Calculated properties

| Formula | Symmetry | System | Functional | Remark | Result |
|---|---|---|---|---|---|
| amorphous indium-silicon oxide with a cation ratio of In:Si = 14:1 | - | - | DD-RSH-CAM (Thomas-Fermi range) | a learned potential made the glass; not checked against measurements; this method's gaps are too wide, to judge by measurements on In-Ga-Zn oxides; larger cells give narrower gaps | computed band gap counting localized tail states as band states 3.52 eV |
| diamond cubic Si | Fd-3m | Mg at a substitutional site, charge state -2, free-carrier scattering neglected | PBEsol (partly with r²SCAN force constants) + T-matrix and Boltzmann transport | the same calculation in r2SCAN missed its lab check on dopants that give free carriers | defect density required to reduce the lattice thermal conductivity by 10% at room temperature 5.6e+18 per cm³; defect density required to reduce the lattice thermal conductivity by 50% at room temperature 1.2e+20 per cm³ |
| dissociative ionization of gaseous Se(CF3) to Se + CF3⁺ + 2 e⁻ by electron impact | - | - | B2GP-PLYP-D3(BJ)//ωB97X-D3(BJ) | not checked against measurements | thermodynamic threshold energy at 0 K 11.59 eV |
| substitutional La on the Zr site with a paired O vacancy at the 180° domain boundary on the (010) plane in polar Pca2₁ ZrO2 | - | tetragonal mode unflipped at the wall, zero polar-layer shift, total defect charge +1, sites (0, 0, 0) and (-0.25, -0.25, -0.25) of the nonpolar prototype cell, 3-fold O site, areal pair density 1/(54 Å²) | r²SCAN+rVV10 | not checked against measurements; the defect's form is only metastable; uncorrected for its images' field, which can attract the wall; the defect changes its form as the wall passes | absolute domain-to-domain energy difference of the defect 0.280 eV |
| 3C-SiC | F-43m | Ti dopant on a C site | DD-RSH-CAM | a charge may not be stable; this method missed its lab check | most positive stable charge 3 e |
| the aqueous equilibrium [Ag(H2O)5]⁺ + C3H4N2 ⇌ [Ag(C3H4N2)(H2O)3]⁺ + 2 H2O | - | ligand, in any protonation state: pyrazole | PBE0-D3(BJ)/SMD//B3LYP-D4 with no outer waters | the same calculation in ωB97M-V/SMD missed its lab check; the method's mean absolute error on like measurements is 8.8 log units; a structure keeps a stray imaginary mode | lg K for complex formation at 25 °C 4.0 |
| bare RuAl(110) | - | O atom (bonded to C and Si) of intact adsorbed Si(OEt)4, coverage 1.00 per nm² | RPBE ΔSCF on r²SCAN+rVV10 geometries | not checked against measurements; at best metastable, as a reacted form is lower | core-level O 1s binding-energy shift (relative to O bonded to C and Si in gaseous Si(OEt)4, after adding the adsorbate-free surface's work function) -1.13 eV |
| amorphous SiO2 with 4.1 OH per 100 Å² of surface | - | tetrakis(dimethylamido)hafnium adsorbed on a full inhibitor layer of trimethoxy(phenyl)silane (bound by SiPh(OMe)3 + H* → SiC8H11O2* + CH4O; 2.1 per nm²), A = 1.45 nm² per cell | r²SCAN+rVV10 | not checked against measurements; one patch of a glass that a learned potential made; the slab has a lower form | molecular adsorption energy (negative if bound) -0.87 eV |
| aqueous cleavage of the Si-O bond of Si(OSi(OH)3)F2-OSi(OH)3 (a cluster model of SiO2) by F⁻ | - | 3 additional explicit H₂O, etchant at 1 mol L⁻¹, associative reaction path | PBE0-D3(BJ)/SMD//B3LYP-D4 | this method missed its lab check | Gibbs free energy of the reactant complex relative to the separated reactants at 25 °C -15.2 kJ/mol; Gibbs free energy change at 25 °C from the separated reactants to transition state 1 (Si-F bond-forming step) 5.0 kJ/mol; free energy of intermediate 1 (adduct) at 25 °C with respect to the separated reactants -14.7 kJ/mol; Gibbs energy at 25 °C of the second transition state, where the silicon–oxygen bond forms, referenced to infinitely separated reactants 19.5 kJ/mol; ΔG of the second intermediate vs. separated reactants (adduct, 25 °C) 13.5 kJ/mol; ΔG(separated reactants → TS3) at 25 °C with 2 H transfers in TS3 39.4 kJ/mol |
| aqueous [Ru(C2H3N3)(H2O)5]³⁺ | - | octahedral, doublet, ligand bound by 1 ring N, protonated at ring N; ligand, in any protonation state: 1,2,3-triazole | B3LYP-D4/C-PCM with no outer waters | - | d(Ru–N_ring) 2.019 Å; d_min(Ru–OH2) 2.026 Å; longest Ru–O(aqua) distance 2.092 Å |
| Cu3Al | Pmmn | Cl on Al's site, with the a axis shorter than b | LAK + defect scattering theory | not checked against measurements | Δρ0,avg/c in the dilute limit 14.6 μΩ cm per at.% |
| single Co adatom on 1 ML pseudomorphic Ni/Cu(100) | - | - | DFT (PBEsol) | not checked against measurements; the added element's arrangement is assumed | lowest hopping diffusion barrier 1.104 eV; exchange diffusion barrier with a surface atom 0.495 eV |